DFT results

DFT-HSE06 gives the Cu_In[0] defect in InCu3O2 (space group Ibam) (36-atom cell) a density of states within about 0.4 eV of the Fermi energy of 0.061 states/eV per atom.
DFT-PBEsol gives a neutral Te vacancy in Sc6CuTe2 (space group P-62m) (27-atom cell) a density of states within about 0.4 eV of the Fermi energy of 1.244 states/eV per atom.